- cubic Se8SiV4 (space group F-43m): r²SCAN (remark: may be too low, without LO-TO splitting) phonon cutoff frequency 374 cm^-1
- pyrochlore thulium stannate: r²SCAN heat of formation -2.88 eV/atom